Computed values

[r2SCAN meta-GGA] triclinic Pb5Sn2Se6Te (P1, triclinic), neutral missing Pb atom (site 1 of 5), supercell size: 28 atoms, reference: pure elements (remark: doubtful: it includes the strain energy of another functional's geometry): energy of formation = 1.3 eV
[r2SCAN+rVV10] tetragonal Mg2AgAlS4 (I-42m, tetragonal), (100) surface plane, 14.2 Å thin film: electron affinity (EA) = 4.5 eV
[DFT (PBEsol)] tetragonal SrLaSi4 (I-4m2, tetragonal), Ba substituting for Sr, 1 out of 9: DOS near EF (about ±0.4 eV) = 0.365 states/eV per atom
[r2SCAN meta-GGA] monoclinic LaY5As6 (C2/m, monoclinic), (010) surface plane, 6.2 Å thin film: DOS near EF (about ±0.2 eV) = 0.400 states/eV per atom
[r2SCAN meta-GGA] RuCoAl2 (P4mm), Fe substituting for Co (site 3 of 3), 1 in 12: substitutional energy = 0.8 eV
[DFT-LDA] monoclinic Pb3Se2Te (P2/m, monoclinic), (110) surface plane, 11.4 Å thin film (remark: doubtful: it includes the strain energy of another functional's geometry): surface energy γ = 0.6 J m-2
[r2SCAN+SOC] tin arsenide (SnAs), ultrathin sheet: electron affinity (EA) = 4.1 eV
[HSE12] hexagonal Sc2TeSe (P-6m2, hexagonal): DOS near EF (about ±0.4 eV) = 0.424 states/eV per atom
[r2SCAN+SOC] Ta2GaC MAX phase (P63/mmc), Si substituting for C, 1 in 8 (remark: doubtful: it includes the strain energy of another functional's geometry): substitutional energy = 4.1 eV
[DFT (PBEsol)] monoclinic BiAs3Se6 (P21/m, monoclinic): ΔHf = -0.2 eV/atom
[r2SCAN meta-GGA] rhombohedral ScAgSe2 (R3m, rhombohedral), neutral Se interstitial, periodic cell with 28 atoms: max. displacement of host atoms = 2.193 Å
[DFT-LDA] trigonal HfZrMoS6 (P312, trigonal): ΔHf = -1.5 eV/atom
[vdW-DF2] monoclinic Mg2Hg2Zn3S7 (Cm, monoclinic) (remark: doubtful: it includes the strain energy of another functional's geometry): ΔHf = -0.9 eV/atom
[r2SCANh] monoclinic K4Pd2TeSe3 (Cm, monoclinic) (remark: doubtful: it includes the strain energy of another functional's geometry): formation energy referenced to the Cmc21 phases of K2PdSe2 and K2PdTe2 = 10.04 meV per atom
[rVV10] VMoNbS6 (Cm), sheet, 2 layers: DOS near EF (about ±0.2 eV) = 0.459 states/eV per atom
[DFT (PBEsol)] rhombohedral Nb2VWC3 (R3m, rhombohedral), (11-20) surface plane, 6.1 Å thin film: E_vac − EF = 3.8 eV
[HSE06 hybrid DFT] rhombohedral HfTiNi2Si2 (R3m, rhombohedral), (11-20) surface plane, 9.9 Å thin film: ionisation energy = 4.2 eV
[DFT (PBEsol)] rhombohedral Nb3Ru4Ga (R-3m, rhombohedral), neutral missing Nb atom (14-fold site), periodic cell with 32 atoms: DOS near EF (about ±0.4 eV) = 0.564 states/eV per atom
[HSE06 hybrid DFT] Cs2TlVF6, (110) film, about 13 Å thick, with Cl for the outermost F: calculated E_gap = 2.8 eV
[r2SCAN meta-GGA] orthorhombic Cd8S5SeTe2 (Pmm2, orthorhombic), Cu substituting for Cd (site 1 of 6), 1 out of 16: substitutional energy = 1.4 eV
[MS1] monoclinic Ga7P6As (Cm, monoclinic), neutral As on the P site (site 6 of 6), periodic cell with 28 atoms: calculated widest band gap in the vicinity of the Fermi level = 1.822 eV, calculated energy gap between occupied and unoccupied states = 1.822 eV
[HSE06 hybrid DFT] tetragonal Ti4N3 (I4/mmm, tetragonal), C substituting for N (site 2 of 2), C doping level: 6.67%: DOS near EF (about ±0.4 eV) = 0.408 states/eV per atom
[r2SCAN meta-GGA] AlIn3As4 (P-43m), Te substituting for As, 1 in 16: cell length a = 6.046 Å, average of the 4 shortest interatomic distances from the doping site = 2.858 Å, relative change in volume per atom = 2.580 %
[r2SCAN meta-GGA] trigonal MgZn3S2Se2 (P3m1, trigonal), Ag substituting for Zn (site 4 of 6), 1 out of 18: cell length a = 3.951 Å, c = 26.08 Å, average of the 4 shortest interatomic distances from the doping site = 2.551 Å, relative change in volume per atom = 0.555 %